First-principles data

| Formula | Symmetry | Case | Functional | Remark | Result |
|---|---|---|---|---|---|
| Hg2SSe | P3m1 | (11-20) surface, 4.3 Å film | HSE | - | electron affinity 3.8 eV |
| NbFeSb half-Heusler (110) | - | thickness t = 4.2 Å | r²SCAN | - | electron affinity 4.1 eV |
| ordered Ga0.2Al0.8As | Imm2 | V_As[0] defect (next to 2 Al and 2 Ga), 30-atom supercell, referenced to the pure elements | GGA-PBEsol | doubtful: it includes the strain energy of another functional's geometry | formation energy 3.3 eV |
| ordered Cd0.5Zn0.5O (010) | Pmc2_1 | thickness t = 12.1 Å | HSE06@PBE | - | calculated band gap 1.6 eV |
| FePt2Ni | R3m | - | GGA-PBE | - | volume 14 Å³/atom |
| MoSi2C3 | P3m1 | - | PET-MAD-S 1.6 (machine-learned potential) | - | formation energy 0.0 eV/atom |
| TiMoN2 | P-3m1 | - | GGA-PBE | - | lattice constant a 2.863 Å; lattice constant c 5.567 Å; density 7.222 g/cm³; mean distance to the nearest neighbour 2.146 Å; shortest distance between two atoms 2.131 Å |
| InGaPSb (11-20) | P3m1 | thickness t = 8.5 Å | GGA-PBE | - | ionization potential 4.8 eV |
| BaSnTi2O6 | I4mm | - | rSCAN | - | hole mass (harmonic mean over directions) 1.161 m_e |
| CdZnAlGa3O8 | R3m | - | LAK | - | calculated band gap 3.2 eV |
| CdMgZn2S4 | P3m1 | Mg_S[0] defect (next to 1 Mg and 3 Zn), 32-atom supercell | DFT-LDA | - | calculated widest gap near the Fermi level 1.153 eV; calculated gap between filled and empty levels 0.000 eV |
| GaSb | - | Sb_Ga[0] defect, 32-atom supercell | GGA-PBE | doubtful | net spin moment of the cell 0.499 μB; largest spin moment on one atom 0.039 μB |